crystal  symmetry  system  functional  remark  initial-state Ti 2p binding-energy shift from the perfect crystal (one atom 2.9 Å from the defect's centre) [eV]  initial-state Ti 2p binding-energy shift from the perfect crystal (one atom 3.0 Å from the defect's centre) [eV]  initial-state Ti 2p binding-energy shift from the perfect crystal (mean over 4 atoms 3.6 Å from the defect's centre) [eV]
rutile TiO2  P42/mnm, tetragonal  Au replacing Ti, q = -3  r²SCAN  such values missed their lab check, which had only other elements  -0.36  -0.35  -0.42